Simulation summary

Calculations on Ga7AlP4Bi4 [R3m] with DFT-r2SCAN yield a formation energy of -0.13 eV per atom.
With DFT (LDA), we obtain for MoIrRh3Ni3 [P-4m2] a formation energy of -0.02 eV per atom.
With BEEF-vdW, we obtain for Cd5Hg3S8 [P3m1] (P3m1 order with 38% unlike pairs) a formation energy of -0.45 eV per atom.
With DFT-PBEsol, we obtain for Zr2InN [R3m] a formation energy of -1.22 eV per atom.
With TM, we obtain for InSH [P-6m2] a formation energy of 0.01 eV per atom.
Calculations on Co4NiPd3 [R-3m] with TM (remark: doubtful: it includes the strain energy of another functional's geometry) yield a formation energy of 0.11 eV per atom.
Calculations on Sr3As2 [Immm] with PET-OMat-S (machine-learned potential) yield a formation energy of -1.02 eV per atom. Experimentally, Sr3As2 (phase not stated) has a formation enthalpy of -147.3 kcal/mol (298 K).
With SCAN, we obtain for cubic potassium hexachlorostannate [Fm-3m] (remark: doubtful: it includes the strain energy of another functional's geometry) a formation energy of -1.70 eV per atom. As measured, K2SnCl6 (Fm-3m) has a formation enthalpy of -1518 kJ/mol (single crystal, 298 K).